DFT results

Q: What does PET-OMat-S (machine-learned potential) give for Tl6SiGeF14 (space group Cmmm)?
A: The atomic volume is 18 Å3/atom.

Task: estimate the PBE+D3(BJ) result for Pt4S2Se3Te3 (space group P3m1) (remark: doubtful: it relaxed to a cell whose proportions differ from the given one's by over 8%).
Answer: atomic volume 20 Å3/atom

Task: estimate the PBEsol result for ScTiO3 (space group R3m).
Answer: atomic volume 12 Å3/atom

Task: estimate the MACE-MPA-0+D3(BJ) (machine-learned potential) result for SnGeSi2O8 (space group Pmmm) (uniaxial strain ε = +1.6% along [010]).
Answer: strain-induced change in total energy 3.388 meV per atom and uniaxial stress (tension positive) 6.982 GPa

Task: estimate the r²SCAN+rVV10 result for VSnSe2S2 (space group P3m1) (-4.5% uniaxial strain along [1-100]).
Answer: mean density of states in a window of roughly ±0.2 eV centred on EF 0.213 states/eV per atom, degree of spin polarisation around EF 58.27 % and maximum site-projected spin moment 1.394 μ_B

Task: estimate the PBEsol result for corundum-type In2O3 (space group R-3c) (+4.5% shear strain between [1-100] and [0001]).
Answer: average electron effective mass 0.15 m_0
Measurements on unstrained In2O3 (cubic, Ia-3) find an electron mass of 0.3 m_e.

Q: What does PBEsol give for YMg (space group Pm-3m) (on the lattice of YZn)?
A: The mean density of states in a window of roughly ±0.2 eV centred on EF is 0.966 states/eV per atom, the mean carrier speed at the Fermi energy is 3.211 10⁵ m/s, the modulus of rigidity (Hill average) is 37.03 GPa, the VRH Young's modulus is 96.48 GPa, the elastic stiffness constant C11 is 102.2 GPa and the elastic stiffness constant C12 is 71.13 GPa.

Q: What does rVV10 give for InBN2 (space group P-6m2)?
A: The atomic volume is 16 Å3/atom.

Q: What does LDA give for VNb3P4 (space group Pmm2) (remark: doubtful: it includes the strain energy of another functional's geometry)?
A: The formation energy from the elements is -1.0 eV per atom.

Task: estimate the GFN1-xTB (tight binding) result for RuNi3Si8 (space group Cmmm) (biaxially strained by -1% in the (001) plane).
Answer: atomic volume 15 Å3/atom

Q: What does r2SCAN give for LaPd2Ge2 (space group I4/mmm)?
A: The mean density of states in a window of roughly ±0.2 eV centred on EF is 0.506 states/eV per atom.

Task: estimate the SevenNet-l3i5 (machine-learned potential) result for KLiCrCl6 (space group F-43m).
Answer: atomic volume 26 Å3/atom